First-principles data

With rev-vdW-DF2, we obtain for the reaction RuCp2* → Ru(cyclo[CCHCHCHCH])(Cp)* + H* on Ru(0001) precovered with 5.0 O per nm² (periodic surface cell of 1.59 square nanometres) (remark: this method missed its lab check on clean surfaces' barriers; any barrier to entering the layer is left out) an E_a,app (from the gas-phase reactant) of -0.74 eV.
Calculations on *BH3 → *BH2 + *H on Mo(110) predosed with fluorine to 10.7 atoms nm⁻² (periodic surface cell of 1.12 square nanometres) with RPBE//rev-vdW-DF2 (remark: the layer has a lower arrangement that the search missed; the layer rearranges into a higher form than its reference, and a lower one may exist; any barrier to entering the layer is left out) yield an E_a,app (from the gas-phase reactant) of -1.91 eV.